{"compound": "m-HfO2", "system": "hafnium-site titanium next to oxygen-site sulfur (Ti_{Hf}–S_{O}), charge -2, spin 1, on the O site with 3 Hf at a mean 2.08 Å, about C1 symmetry, nucleus: O with 2 Hf at 1.99 to 2.03 Å and 1 Ti at 2.19 Å, 2.19 Å from the atom with the most spin", "method": "r2SCAN on HSE06 geometries", "remark": "in a test radical the isotropic part was over 25% off the all-electron value", "isotropic ¹⁷O HFCC [MHz]": -0.04, "uniaxial hyperfine constant b of the oxygen-17 nucleus (A∥ = a + 2b) [MHz]": -0.53}
{"compound": "alpha-Al2O3", "space_group": "R-3c", "system": "C on Al's site next to Mg on Al's site, charge +3, spin 3/2, about C1 symmetry, nucleus: O with 4 Al at 1.88 to 2.07 Å, 4.46 Å from the atom with the most spin", "method": "PBEsol on HSE06 geometries", "remark": "the ground state is unsure", "isotropic ¹⁷O HFCC [MHz]": -6.25, "uniaxial hyperfine constant b of the oxygen-17 nucleus (A∥ = a + 2b) [MHz]": -12.7, "¹⁷O nuclear quadrupole coupling e²Qq/h [MHz]": -2.23, "Voronoi spin population of the atom [electrons]": 0.237}
{"compound": "monoclinic ZrO2", "space_group": "P2_1/c", "system": "oxygen-site nitrogen next to oxygen-site nitrogen (N_{O}–N_{O}), charge +3, spin 1/2, on the O site with 3 Zr at a mean 2.09 Å and the O site with 3 Zr at a mean 2.09 Å, about C1 symmetry, nucleus: O with 4 Zr at 2.15 to 2.27 Å, 2.99 Å from the atom with the most spin", "method": "r2SCAN on HSE06 geometries", "remark": "in a test radical the isotropic part was over 25% off the all-electron value", "isotropic ¹⁷O HFCC [MHz]": -3.80, "uniaxial hyperfine constant b of the oxygen-17 nucleus (A∥ = a + 2b) [MHz]": -2.53}